Calculated properties

| Crystal | Symmetry | Case | Functional | Remark | E − E(R3 ordering) [meV per atom] |
|---|---|---|---|---|---|
| TlInV2O6 | R-3 | R-3-ordered, unlike-pair fraction 0% | MS2 | doubtful: it includes the strain energy of another functional's geometry | 14.51 |
| Sc2InGaO6 | R32 | R32-ordered, unlike-pair fraction 100% | optB88-vdW | doubtful: it includes the strain energy of another functional's geometry | 24.60 |
| Sc3GaO6 | R-3 | - | r²SCAN | doubtful: it includes the strain energy of another functional's geometry | -4.165 |
| InGa3O6 | R32 | - | SevenNet-l3i5 (machine-learned potential) | - | 23.64 |
| ScGa2AlO6 | R-3 | R-3-ordered, unlike-pair fraction 0% | SevenNet-0 (machine-learned potential) | - | 0.198 |
| Mg2TiSiO6 | R-3 | R-3-ordered, unlike-pair fraction 0% | HSE06 | doubtful: it includes the strain energy of another functional's geometry | 3.726 |
| KLiNb2O6 | R3m | R3m-ordered, unlike-pair fraction 20% | r²SCAN | - | 357.8 |
| Al3GaO6 | R-3 | R-3-ordered, unlike-pair fraction 29% | PBE+D3(BJ) | doubtful: it includes the strain energy of another functional's geometry | 1.742 |